| compound | symmetry | system | functional | remark | volume [Å³ per atom] |
|---|---|---|---|---|---|
| C2CrMo2N2W | P-3m1, no. 164 | - | DFT-PBEsol | - | 10 |
| Al2MnO6Ti | R3, no. 146 | biaxially strained by +1% in the (0001) plane | DFT-r2SCAN | not the ground state | 10 |